DFT results

ScTaB4 (space group Pmmm), neutral Sc-on-Ta antisite, 24-atom cell
functional: PBEsol
mean outward relaxation of the nearest neighbours around the defect: 0.004 Å
largest displacement magnitude among host-lattice atoms: 0.009 Å

Mn6SnBi (space group P-6m2, no. 187), neutral Mn vacancy (V_{Mn}) (12-fold site), calculated in a cell of 24 atoms
functional: PBE
mean outward relaxation of the nearest neighbours around the defect: 0.020 Å
largest displacement magnitude among host-lattice atoms: 0.148 Å

AlNbN2 (space group R-3m, no. 166), neutral N vacancy (V_{N}), calculated in a cell of 28 atoms
functional: LDA
mean outward relaxation of the nearest neighbours around the defect: 0.048 Å
largest displacement magnitude among host-lattice atoms: 0.066 Å

SnSi5C6 (space group P3m1, no. 156), neutral C vacancy (V_{C}) (site 1 of 6), calculated in a cell of 48 atoms
functional: PBEsol
mean outward relaxation of the nearest neighbours around the defect: 0.062 Å
largest displacement magnitude among host-lattice atoms: 0.111 Å

GeSi11 (space group Cm), neutral Si vacancy (site 9 of 11), 36-atom cell
functional: PBE
mean outward relaxation of the nearest neighbours around the defect: -0.146 Å
largest displacement magnitude among host-lattice atoms: 0.209 Å

ordered ZnS0.5Se0.5 (space group P-4m2, no. 115), neutral Zn vacancy (V_{Zn}), (001)-oriented, in-plane biaxial strain of +3%, supercell size 32 atoms
functional: PBE
mean outward relaxation of the nearest neighbours around the defect: -0.011 Å
largest displacement magnitude among host-lattice atoms: 0.097 Å

ZrSiC2 (space group R3m, no. 160), neutral Si vacancy (V_{Si}), calculated in a cell of 64 atoms
functional: r²SCAN
mean outward relaxation of the nearest neighbours around the defect: 0.465 Å
largest displacement magnitude among host-lattice atoms: 0.562 Å

ScB7N8 (space group Cm, no. 8), neutral N vacancy (V_{N}) (site 4 of 8), calculated in a cell of 48 atoms
functional: rev-vdW-DF2
mean outward relaxation of the nearest neighbours around the defect: 0.030 Å
largest displacement magnitude among host-lattice atoms: 0.918 Å

PtPd2 (space group P-3m1, no. 164), neutral Pt vacancy (V_{Pt}), calculated in a cell of 24 atoms
functional: r²SCAN
mean outward relaxation of the nearest neighbours around the defect: -0.039 Å
largest displacement magnitude among host-lattice atoms: 0.087 Å

Bi2Sb2SeTe5 (space group Cm, no. 8), neutral Bi vacancy (V_{Bi}) (site 2 of 2), calculated in a cell of 30 atoms
functional: PBE+D3(BJ)
mean outward relaxation of the nearest neighbours around the defect: -0.136 Å
largest displacement magnitude among host-lattice atoms: 0.303 Å

Al4BAs5 (space group Cm), neutral As vacancy (site 3 of 5), 30-atom cell
functional: r²SCAN
mean outward relaxation of the nearest neighbours around the defect: -0.314 Å
largest displacement magnitude among host-lattice atoms: 0.465 Å

ordered CdSe0.5Te0.5 (space group P3m1, no. 156), neutral Te vacancy (V_{Te}), calculated in a cell of 36 atoms
functional: PBE
mean outward relaxation of the nearest neighbours around the defect: -0.340 Å
largest displacement magnitude among host-lattice atoms: 0.772 Å

Mg3H4O5 (space group P-3m1, no. 164), neutral H vacancy (V_{H}) (site 2 of 2), calculated in a cell of 48 atoms
functional: rev-vdW-DF2
mean outward relaxation of the nearest neighbours around the defect: -0.202 Å
largest displacement magnitude among host-lattice atoms: 0.414 Å

ZrTa2C3 (space group Immm), neutral Zr vacancy, 30-atom cell
functional: r²SCAN
mean outward relaxation of the nearest neighbours around the defect: 0.031 Å
largest displacement magnitude among host-lattice atoms: 0.128 Å

Sr2SbCl (space group P3m1, no. 156), neutral Sr vacancy (V_{Sr}) (6-fold site), calculated in a cell of 36 atoms
functional: PBEsol
mean outward relaxation of the nearest neighbours around the defect: 0.421 Å
largest displacement magnitude among host-lattice atoms: 0.873 Å

In4Te3 (space group R-3m, no. 166), neutral In vacancy (V_{In}) (next to 3 In and 3 Te), calculated in a cell of 28 atoms
functional: r²SCAN
mean outward relaxation of the nearest neighbours around the defect: 0.073 Å
largest displacement magnitude among host-lattice atoms: 0.200 Å

KNaI2 (space group R-3m), neutral K vacancy, 28-atom cell
functional: PBEsol
mean outward relaxation of the nearest neighbours around the defect: 0.057 Å
largest displacement magnitude among host-lattice atoms: 0.090 Å

Ti2CuAl (space group Pmmm, no. 47), neutral Ti-on-Cu antisite defect (Ti_{Cu}), calculated in a cell of 32 atoms
functional: PBEsol
mean outward relaxation of the nearest neighbours around the defect: 0.026 Å
largest displacement magnitude among host-lattice atoms: 0.089 Å

L12 Fe3Pd, neutral Pd vacancy (V_{Pd}), calculated in a cell of 32 atoms
functional: PBE
mean outward relaxation of the nearest neighbours around the defect: -0.069 Å
largest displacement magnitude among host-lattice atoms: 0.069 Å

CoCu2Al (space group R-3m), neutral Al vacancy, 36-atom cell
functional: PBEsol
mean outward relaxation of the nearest neighbours around the defect: -0.029 Å
largest displacement magnitude among host-lattice atoms: 0.061 Å

NbW2Si6 (space group C222, no. 21), neutral Si-on-W antisite defect (Si_{W}), calculated in a cell of 36 atoms
functional: PBEsol
mean outward relaxation of the nearest neighbours around the defect: 0.007 Å
largest displacement magnitude among host-lattice atoms: 0.213 Å

HfZrGe2O8 (space group P422, no. 89), neutral Zr-on-Ge antisite defect (Zr_{Ge}), calculated in a cell of 24 atoms
functional: PBEsol
mean outward relaxation of the nearest neighbours around the defect: 0.173 Å
largest displacement magnitude among host-lattice atoms: 0.182 Å

Al4HfZrC5 (space group R3m), neutral Al vacancy (site 1 of 4), 33-atom cell
functional: PBE
mean outward relaxation of the nearest neighbours around the defect: 0.038 Å
largest displacement magnitude among host-lattice atoms: 0.138 Å

NbMoCr2Al2C2 (space group P3m1, no. 156), neutral Mo vacancy (V_{Mo}), calculated in a cell of 32 atoms
functional: LDA
mean outward relaxation of the nearest neighbours around the defect: -0.112 Å
largest displacement magnitude among host-lattice atoms: 0.113 Å

TiCu (space group P-6m2, no. 187), neutral Cu vacancy (V_{Cu}), calculated in a cell of 36 atoms
functional: PBE
mean outward relaxation of the nearest neighbours around the defect: -0.048 Å
largest displacement magnitude among host-lattice atoms: 0.212 Å

Mg2BVO6 (space group R3, no. 146), neutral B vacancy (Vac_{B}), calculated in a cell of 40 atoms
functional: PBEsol
mean outward relaxation of the nearest neighbours around the defect: 0.557 Å
largest displacement magnitude among host-lattice atoms: 0.566 Å

Pb2CdS2Se (space group P3m1, no. 156), neutral S vacancy (V_{S}) (next to 6 Pb), calculated in a cell of 24 atoms
functional: PBEsol
mean outward relaxation of the nearest neighbours around the defect: -0.086 Å
largest displacement magnitude among host-lattice atoms: 0.095 Å

ordered Sn0.25Si0.75 (space group P3m1, no. 156), neutral Si-on-Sn antisite defect (Si_{Sn}), calculated in a cell of 36 atoms
functional: PBE
mean outward relaxation of the nearest neighbours around the defect: -0.178 Å
largest displacement magnitude among host-lattice atoms: 0.187 Å

SiO2 (space group Fddd), neutral O vacancy (site 2 of 2), 36-atom cell
functional: PBEsol
mean outward relaxation of the nearest neighbours around the defect: -0.280 Å
largest displacement magnitude among host-lattice atoms: 0.282 Å

TeSe5 (space group P1), neutral Se vacancy (site 2 of 5), 30-atom cell
functional: PBEsol
mean outward relaxation of the nearest neighbours around the defect: -0.066 Å
largest displacement magnitude among host-lattice atoms: 0.162 Å

SnGe3Si3 (space group Imm2), neutral Sn vacancy (next to 2 Ge and 2 Si), 28-atom cell
functional: PBE
mean outward relaxation of the nearest neighbours around the defect: -0.256 Å
largest displacement magnitude among host-lattice atoms: 0.371 Å

Zr4S2Se3Te3 (space group P3m1, no. 156), neutral Zr vacancy (V_{Zr}) (site 1 of 4), calculated in a cell of 48 atoms
functional: r2SCAN+rVV10
mean outward relaxation of the nearest neighbours around the defect: 0.010 Å
largest displacement magnitude among host-lattice atoms: 0.435 Å